First-principles data

Task: estimate the PET-OMat-S (machine-learned potential) result for zinc-blende Si0.5Ge0.5 [F-43m, cubic].
Answer: mixing energy relative to Ge and Si in the Fd-3m structure 25.61 meV atom⁻¹

Task: estimate the DFT (PBEsol) result for ordered Si0.375Ge0.625 [P-43m, cubic] (remark: doubtful: it includes the strain energy of another functional's geometry).
Answer: mixing energy relative to Ge and Si in the Fd-3m structure 14.61 meV atom⁻¹